Computed values

According to rev-vdW-DF2//r2SCAN+rVV10, AlMe2Cl adsorbed on Si(111), with one OH on each top Si atom (molecularly adsorbed at 0.87 per nm²) (remark: not checked against measurements; an idealized termination; counts from the monomer, though the vapour can be largely dimers) has an adsorption energy (negative if bound) of -1.45 eV.
At the DFT-r2SCAN level, an atom of ruthenium replacing aluminum at the coincidence interface joining the (110) face of RuAl to the (0001) face of titanium (one antisite defect in every 1.26 nm², 10:18 surface cells coincident, 5.3° twist, Ti lattice strained by -2.2% and -4.2%) (remark: not checked against measurements; an idealized interface, with no sites tried inside the Ti; a lower structure may exist; a lower, rearranged form isn't counted; the conductor would break within itself first) shows a free-surface segregation energy from a substitutional site in bulk RuAl (negative if bound) (antisite atom on the Ti fracture surface) of 0.91 eV.
At the HSE06-D3(BJ)//r2SCAN+rVV10 level, the reaction Y* + 3 F* + 2 Hhfac(g) → Y vacancy + YF(hfac)2(g) + 2 HF(g) at a top Y atom (originally bonded to 8 F) on YF3(010) facet (lateral cell area of 1.66 nm²) (remark: r2SCAN+rVV10 missed its lab check on which materials etch) shows an energy of the overall reaction per atom removed of 4.55 eV.
At the DFT-r2SCAN level, La2Al2I [P63/mmc] (r2SCAN structure) (remark: without dispersion, so weakly bound layers or chains may lie too far apart) shows an average carrier speed at the Fermi level of 5.16 ×10⁵ m/s.
According to r2SCAN + Landauer transport, 2 atomic planes of hcp Ti(0001) sandwiched between two fcc Ir(111) electrodes (lowest layer named first, shared in-plane supercell holding 16:13:16 surface cells, peak strain 1.8%, angle between close-packed rows across the lower interface 14°, across the upper 14°, metal on both sides oriented alike) (remark: this method missed its lab check on sharp joins of pure metals; an idealized interface; a layer is distorted or partly rebuilt; a lower structure may exist) has a specific resistance (resistance × area) of 1.87 fΩ m², an average probability of electron reflection of 78.0 % and a G/A (Landauer) of 0.4173 ×10¹⁵ S/m².
At the r2SCAN+rVV10 level, titanium-doped Hf0.5Zr0.5O2 in the polar Pca2_1 phase, Ti on 6.25% of cation sites ((001) film, -1% biaxial strain, Hf15Zr15Ti2O64 SQS cell, homogeneous polarization switching via Pbcm with O crossing the cation planes) shows an average anion displacement during polarization switching, measured against the cations of 0.682 Å and an anion effective charge Z_eff averaged over its displacement of -2.00 e.
At the RPBE//r2SCAN+rVV10 level, the removal of one surface atom as Ru(g) on initially unpassivated RuAl(110) with fluorine adsorbed to an areal density of 16.0 atoms/nm² (lateral cell area of 1.00 nm²) (remark: not checked against measurements; a rebuilt layer, which a real surface needn't reach; an upper bound; r2SCAN+rVV10's magnetism here may be an artefact) shows a removal energy of the most easily removed site found, with surface species providing any ligands of 5.87 eV.
At the ωB97M-V//ωB97X-D3(BJ) level, the process e⁻ + GeCl(OH)2 → GeCl(OH) + OH⁻ (dissociative attachment, gas phase) (remark: not checked against measurements) shows an Eth (thermochemical, 0 K) of 0.30 eV.
According to DFT-r2SCAN, a Zn atom (bonded to 5 O; 3.65 Å from the defect) at interstitial H (charge +1; as a hydroxyl; nearest metals Ga at 2.4 Å, In at 2.6 Å, Ga at 2.8 Å, Ga at 2.9 Å and Zn at 3.0 Å) in amorphous InGaZnO4 (a-InGaZnO4) (remark: not checked against measurements; a learned potential made the glass; includes a lasting rearrangement of the glass; without the cell's charged background, about 0.2 eV higher per unit of positive charge; with the core hole its sign may differ) has a Zn 1s XPS binding energy shift (initial-state approximation) referenced to the mean of all Zn sites in the defect-free film of 0.12 eV and an initial-state zinc 1s core-electron binding energy minus that of the same atom without the defect of 0.09 eV.
At the PBE0-D3(BJ)//ωB97X-D3(BJ) level, the ionizing electron–IrF2(NH2) collision in the gas phase that yields the IrF2 cation, a neutral NH2 fragment and 2 free electrons (remark: not checked against measurements) shows an Eth (thermochemical, 0 K) of 13.09 eV.
At the RPBE + a Boltzmann size-effect model level, Li2AgAl [F-43m] (averaged over orientations, single crystal with fully diffuse surfaces) (remark: not checked against measurements; its bulk resistivity comes from a calculation that missed its lab check) shows a ρ_film (5 nm, 295 K) of 15.9 μΩ-cm, a ρ_film (10 nm, 295 K) of 11.8 μΩ-cm, a ρ_film (20 nm, 295 K) of 9.54 μΩ-cm and a ρ_film (50 nm, 295 K) of 8.19 μΩ-cm.
According to PBE0-D3(BJ) on r2SCAN+rVV10 geometries, the reaction Si-N + H2O → Si-OH + H-N of one molecule with one Si-N bond in non-crystalline Si2N2O (one typical 1.75 Å Si–N bond, bonded neighbours: 1 O and 3 N for the target Si, 3 Si for the outgoing N, whose back-bonds lie at 87° and 134° to the bond) (remark: a learned potential made the glass) has a calculated supercell bandgap at the Γ point prior to insertion of the molecule of 5.91 eV and a calculated Γ-point band gap of the supercell in the pre-reaction complex of 5.92 eV.